{"formula": "boron nitride", "sg": "F-43m", "case": "nitrogen vacancy complexed with oxygen replacing nitrogen, charge +1, spin 1/2, about Cs symmetry, nucleus: B with 4 N at 1.55 to 1.57 Å, 2.61 Å from the atom with the most spin, mean of 2 alike", "xc": "HSE06 hybrid DFT", "remark": "this charge is never the stable one; in a test radical the isotropic part was over 25% off the all-electron value", "a_iso(¹¹B) [MHz]": 5.60, "¹¹B anisotropic hyperfine constant b (A∥ = a + 2b) [MHz]": 0.67}